Simulation summary

## AuAl (space group P21/m), +0.5% [001] uniaxial strain
DFT-r2SCAN results
cell volume per atom: 17.1 A^3/atom